Crystal, Space group, Case, Theory, Remark, E(α = 1 μm⁻¹) [eV]
Li4Mo3O8, C2, -, "r²SCAN+U with independent particles and r²SCAN+U's gap, where absorption reaches 1 per μm", "by direct transitions alone, 0.50 eV above the indirect gap", 1.91
copper vanadium oxide (CuV2O6), P-1, -, "r²SCAN+U with independent particles and r²SCAN+U's gap, where absorption reaches 1 per μm", "by direct transitions alone, 0.49 eV above the indirect gap", 2.45
potassium mercury tin telluride (K2HgSnTe4), I-42m, "gap: HSE06, wavelength: 589, thickness: 500", "r²SCAN with independent particles and HSE06's gap, where absorption reaches 1 per μm", "by direct transitions alone, 0.55 eV above the indirect gap", 1.75
stannite-type Cu2ZnSiTe4, -, -, "r²SCAN+rVV10 with independent particles and HSE06's gap, where absorption reaches 1 per μm", "by direct transitions alone, 0.19 eV above the indirect gap", 1.22
barium scandium fluoride (Ba3Sc2F12), P4/mbm, "gap: HSE06, wavelength: 589, thickness: 500", "r²SCAN with independent particles and HSE06's gap, where absorption reaches 1 per μm", -, 8.76
B3 AlSb, -, -, "r²SCAN with independent particles and HSE06's gap, where absorption reaches 1 per μm", "by direct transitions alone, 0.52 eV above the indirect gap", 2.29
NdSb3Te6, P2_1/m, -, "r²SCAN with independent particles and HSE06's gap, where absorption reaches 1 per μm", "by direct transitions alone, 0.24 eV above the indirect gap", 0.89
magnesium vanadium oxide (Mg8V5O16), Cm, -, "r²SCAN+U with independent particles and r²SCAN+U's gap, where absorption reaches 1 per μm", "by direct transitions alone, 0.07 eV above the indirect gap", 0.47
chalcopyrite CuGaS2, I-42d, -, "r²SCAN with independent particles and HSE06's gap, where absorption reaches 1 per μm", -, 2.26
Nd3NSe3, Pnma, -, "r²SCAN with independent particles and HSE06's gap, where absorption reaches 1 per μm", 0.48 eV above the gap, 2.18
indium vanadium oxide (In3VO6), R-3, -, "r²SCAN+U with independent particles and r²SCAN+U's gap, where absorption reaches 1 per μm", "by direct transitions alone, 1.09 eV above the indirect gap", 1.53
Si3As4, P-43m, "gap: own, wavelength: 589, thickness: 500", "r²SCAN with independent particles and r²SCANh's gap, where absorption reaches 1 per μm", "by direct transitions alone, 0.26 eV above the indirect gap", 1.36
bixbyite Sc2O3, -, "gap: HSE06, wavelength: 589, thickness: 500", "r²SCAN with independent particles and HSE06's gap, where absorption reaches 1 per μm", 0.56 eV above the gap, 6.29
SrGe(BO3)2, R-3, -, "r²SCAN with independent particles and HSE06's gap, where absorption reaches 1 per μm", "by direct transitions alone, 0.36 eV above the indirect gap", 6.88
magnesium gold tantalum oxide (Mg2AuTaO6), P2_1/m, "gap: HSE06, wavelength: 589, thickness: 500", "r²SCAN with independent particles and HSE06's gap, where absorption reaches 1 per μm", "by direct transitions alone, 0.43 eV above the indirect gap", 2.98
scandium aluminum oxide (Sc3AlO6), R-3, -, "an independent-particle absorption spectrum (r²SCAN, shifted to HSE06's gap)", "by direct transitions alone, 0.13 eV above the indirect gap", 6.42